Calculated properties

Y4PtAsTe2 in P2/m
functional: r2SCAN+rVV10
remark: metallic, and in good metals electrons carry most of the heat
bulk over shear modulus: 1.98
longitudinal sound speed: 4.17 km/s
transverse sound speed: 2.29 km/s
mean sound speed: 2.55 km/s
Debye temperature: 254 K
minimum lattice thermal conductivity: 0.54 W/(m K)

Ca3 Cu1 Ga3 Sn2 in No. 189
functional: DFT (r2SCAN)
formation energy: -0.48 eV per atom

Al1 Se4 V2 in No. 227
functional: hybrid DFT (HSE06)
computed band gap: 0.52 eV

Sc4ON3 in Pm-3m
functional: DFT (r2SCAN)
mean Bader basin volume (Sc): 8.8 Å³
mean Bader basin volume (O): 12.2 Å³
mean Bader basin volume (N): 14.1 Å³